Computed values

WMoSe4 (P-6m2)
functional: r2SCAN
remark: doubtful: it includes the strain energy of another functional's geometry
formation energy: -0.66 eV per atom